{"compound": "Sr2ZnGa3Al4", "space_group": "P-4m2, tetragonal", "system": "neutral Sr vacancy defect, 40-atom supercell", "method": "DFT (PBEsol)", "density of states within about 0.4 eV of the Fermi level [states/eV per atom]": 0.291}
{"compound": "L12 Pt3Sn", "space_group": "Pm-3m", "system": "Mo substituting for Sn, 1 in 8", "method": "DFT-LDA", "density of states within about 0.4 eV of the Fermi level [states/eV per atom]": 0.543, "spin polarisation near the Fermi level [%]": 5.87, "net spin moment of the cell [μB]": 0.828, "largest spin moment on one atom [μB]": 0.508}
{"compound": "CaNi2RuO6", "space_group": "R3", "system": "Os substituting for Ru, 1 in 4", "method": "BEEF-vdW", "remark": "doubtful", "density of states within about 0.4 eV of the Fermi level [states/eV per atom]": 0.647, "spin polarisation near the Fermi level [%]": -3.80, "net spin moment of the cell [μB]": 5.005, "largest spin moment on one atom [μB]": 1.122}
{"compound": "Rh7Co", "space_group": "Fm-3m", "system": "Ir substituting for Rh (next to 12 Rh), 1 in 28", "method": "OFR2", "remark": "not the ground state", "density of states within about 0.4 eV of the Fermi level [states/eV per atom]": 1.305, "spin polarisation near the Fermi level [%]": -1.41, "net spin moment of the cell [μB]": 13.89, "largest spin moment on one atom [μB]": 2.063}
{"compound": "Sc3AlN2", "space_group": "P63/mmc", "method": "r2SCAN meta-GGA", "density of states within about 0.4 eV of the Fermi level [states/eV per atom]": 0.326}
{"compound": "YMnSi", "space_group": "Pnma, orthorhombic", "method": "r2SCAN+rVV10", "density of states within about 0.4 eV of the Fermi level [states/eV per atom]": 0.630, "largest spin moment on one atom [μB]": 3.775}
{"compound": "V7Ge", "space_group": "I4/mmm", "method": "r2SCAN meta-GGA", "density of states within about 0.4 eV of the Fermi level [states/eV per atom]": 1.165}
{"compound": "Hf3Co3Ga", "space_group": "Cmcm, orthorhombic", "system": "Sn substitutional on Ga, 1 in every 6 substituted", "method": "DFT (PBEsol)", "density of states within about 0.4 eV of the Fermi level [states/eV per atom]": 0.827}
{"compound": "A15 Ta3Au", "space_group": "Pm-3n", "system": "Re substituting for Au, 1 in 8", "method": "r2SCAN meta-GGA", "density of states within about 0.4 eV of the Fermi level [states/eV per atom]": 0.960}
{"compound": "Mg3RhAg2", "space_group": "P-3m1, trigonal", "system": "neutral Mg-on-Rh antisite defect, 48-atom supercell", "method": "HSE03", "density of states within about 0.4 eV of the Fermi level [states/eV per atom]": 0.290}
{"compound": "NbMo7", "space_group": "P4/mmm, tetragonal", "system": "W substitutional on Mo (site 1 of 4), 1 in every 28 substituted", "method": "GAM", "density of states within about 0.4 eV of the Fermi level [states/eV per atom]": 0.532}
{"compound": "Si4C", "space_group": "C2/m, monoclinic", "system": "neutral Si vacancy defect (site 3 of 4), 30-atom supercell", "method": "r2SCAN meta-GGA", "density of states within about 0.4 eV of the Fermi level [states/eV per atom]": 0.172}
{"compound": "SrLaIr", "space_group": "P3m1", "system": "Ce substituting for La, 1 in 9", "method": "DFT (PBEsol)", "density of states within about 0.4 eV of the Fermi level [states/eV per atom]": 0.942}
{"compound": "CaY2HfAs4", "space_group": "P2/m, monoclinic", "system": "neutral As vacancy defect (next to 2 Ca, 1 Hf and 3 Y), 32-atom supercell", "method": "HSE06 hybrid DFT", "density of states within about 0.4 eV of the Fermi level [states/eV per atom]": 0.192}
{"compound": "CaMg14Hf", "space_group": "P-6m2, hexagonal", "system": "neutral Mg vacancy defect (next to 2 Hf and 10 Mg), 32-atom supercell", "method": "DFT (PBEsol)", "density of states within about 0.4 eV of the Fermi level [states/eV per atom]": 0.588}
{"compound": "Pt5Se8Te2", "space_group": "P3m1, trigonal", "method": "optB88-vdW", "density of states within about 0.4 eV of the Fermi level [states/eV per atom]": 0.342}
{"compound": "Nb2W2S5Se3", "space_group": "P1, triclinic", "system": "Br substitutional on Se (site 1 of 3), 1 in every 6 substituted", "method": "HSE06 hybrid DFT", "density of states within about 0.4 eV of the Fermi level [states/eV per atom]": 0.282}
{"compound": "Pt3Pd2Zn4", "space_group": "P-3m1, trigonal", "system": "neutral Zn vacancy defect (next to 3 Pd, 4 Pt and 1 Zn), 36-atom supercell", "method": "DFT (PBEsol)", "density of states within about 0.4 eV of the Fermi level [states/eV per atom]": 0.354}
{"compound": "Hf3RhCo2Al3", "space_group": "P31m, trigonal", "method": "DFT (PBEsol)", "density of states within about 0.4 eV of the Fermi level [states/eV per atom]": 0.664}
{"compound": "Ta3Ni", "space_group": "Pm-3n, cubic", "system": "Sc substitutional on Ta, 1 in every 24 substituted", "method": "DFT (PBEsol)", "density of states within about 0.4 eV of the Fermi level [states/eV per atom]": 0.899}
{"compound": "ZrFe3B2", "space_group": "P6/mmm, hexagonal", "system": "Cu substitutional on Fe, 1 in every 18 substituted", "method": "r2SCAN meta-GGA", "density of states within about 0.4 eV of the Fermi level [states/eV per atom]": 0.616, "spin polarisation near the Fermi level [%]": -37.39, "net spin moment of the cell [μB]": 19.1, "largest spin moment on one atom [μB]": 1.675}
{"compound": "CoPdAu2In", "space_group": "P3m1, trigonal", "system": "Hg substitutional on In, 1 in every 6 substituted", "method": "HSE06 hybrid DFT", "density of states within about 0.4 eV of the Fermi level [states/eV per atom]": 0.352, "net spin moment of the cell [μB]": 0.055, "largest spin moment on one atom [μB]": 2.156}
{"compound": "1T-TiSe2", "space_group": "P-3m1", "system": "Sn substituting for Se, 1 in 18", "method": "TPSS", "density of states within about 0.4 eV of the Fermi level [states/eV per atom]": 0.526}
{"compound": "HfPtNi4", "space_group": "F-43m, cubic", "system": "neutral Ni vacancy defect, 24-atom supercell", "method": "r2SCAN meta-GGA", "density of states within about 0.4 eV of the Fermi level [states/eV per atom]": 1.057}
{"compound": "D022 vanadium trialuminide", "method": "rev-vdW-DF2", "density of states within about 0.4 eV of the Fermi level [states/eV per atom]": 0.282}
{"compound": "ZrTaIr6", "space_group": "P4/mmm", "method": "DFT-LDA", "density of states within about 0.4 eV of the Fermi level [states/eV per atom]": 0.542}
{"compound": "MAX-phase niobium gallium carbide", "system": "Ge substitutional on Ga, 1 in every 8 substituted", "method": "MGGAC", "density of states within about 0.4 eV of the Fermi level [states/eV per atom]": 0.387}
{"compound": "Ti3GeN", "space_group": "Cmcm, orthorhombic", "system": "neutral Ti vacancy defect (15-fold site), 30-atom supercell", "method": "r2SCAN+rVV10", "density of states within about 0.4 eV of the Fermi level [states/eV per atom]": 0.578}
{"compound": "TiCoAl4", "space_group": "Amm2, orthorhombic", "system": "neutral Al vacancy defect (site 2 of 4), 36-atom supercell", "method": "r2SCAN+rVV10", "density of states within about 0.4 eV of the Fermi level [states/eV per atom]": 0.553}
{"compound": "RuIr7", "space_group": "Fm-3m", "system": "neutral Ir vacancy (next to 12 Ir), 32-atom cell", "method": "r2SCAN meta-GGA", "density of states within about 0.4 eV of the Fermi level [states/eV per atom]": 0.932}
{"compound": "TaCr2", "space_group": "Fd-3m", "system": "Bi substituting for Ta, 1 in 8", "method": "DFT (PBEsol)", "density of states within about 0.4 eV of the Fermi level [states/eV per atom]": 1.006}
{"compound": "GeSiC3", "space_group": "Cm, monoclinic", "system": "neutral Ge vacancy defect (site 1 of 2), 50-atom supercell", "method": "GFN1-xTB (tight binding)", "density of states within about 0.4 eV of the Fermi level [states/eV per atom]": 0.107}